[SevenNet-l3i5 (machine-learned potential)] rhombohedral Sn₂NiCu₂Ag₃ (R3m, No. 160): atomic volume = 16.8 Å³/atom
[PBE+D3(BJ)] trigonal WSSe (P3̄m1, No. 164), -1.5% (0001) biaxial strain: atomic volume = 18.2 Å³/atom
[PBE] half-Heusler PdScSb: atomic volume = 21.6 Å³/atom
[PET-OMat-S (machine-learned potential)] Mg3ReH7 (P63/mmc): atomic volume = 9.8 Å³/atom